Simulation summary

At the r2SCAN meta-GGA level, Na<sub>2</sub>SiBrI<sub>5</sub> (I4mm, #107) shows an E<sub>f</sub> of -0.88 eV atom⁻¹.

At the DFT (PBE) level, W<sub>2</sub>PdNi (Pmmm, #47) shows an E<sub>f</sub> of 0.11 eV atom⁻¹.

At the DFT (PBE) level, HfZr<sub>2</sub>TiS<sub>8</sub> (P-4m2, #115) shows an E<sub>f</sub> of -1.24 eV atom⁻¹.

According to PET-OMat-S (machine-learned potential), Ge<sub>7</sub>Sn<sub>5</sub> (R3, #146) has an E<sub>f</sub> of 0.04 eV atom⁻¹.

At the r²SCAN+rVV10 level, In<sub>3</sub>SbTe<sub>6</sub> (R3m, #160) (remark: doubtful: it includes the strain energy of another functional's geometry) shows an E<sub>f</sub> of -0.31 eV atom⁻¹.

According to DFT-LDA, CoPt<sub>3</sub>Si<sub>4</sub> (Pm, #6) (remark: doubtful: it includes the strain energy of another functional's geometry) has an E<sub>f</sub> of -0.72 eV atom⁻¹.

At the TPSS level, Sc<sub>4</sub>InYN<sub>6</sub> (Cm, #8) (remark: doubtful: it includes the strain energy of another functional's geometry) shows an E<sub>f</sub> of -1.57 eV atom⁻¹.

At the DFT (PBE) level, NiAgCu<sub>2</sub> (P4mm, #99) shows an E<sub>f</sub> of 0.11 eV atom⁻¹.